DFT results

[r2SCAN+rVV10] Ti5Se4S2Cl8 (#2): computed energy band gap = 0.00 eV
[r2SCANh] BeLiSb (#186): computed energy band gap = 1.48 eV
[r2SCAN] Fe2Be (I4/mcm): computed energy band gap = 0.00 eV
[G0W0 with spin-orbit coupling] TaLu2NaO6 (#146): computed energy band gap = 6.05 eV
[DD-RSH-CAM with spin-orbit coupling] Al2LiNaTe4 (#82): computed energy band gap = 3.53 eV
[r2SCAN+U] Ti2Ag3F14 (#2): computed energy band gap = 0.62 eV
[PBE] Sm2Rh15 (R-3m) (remark: 4f levels left out): computed energy band gap = 0.00 eV
[r2SCAN] Al3GaZr3Hf2 (#193): computed energy band gap = 0.00 eV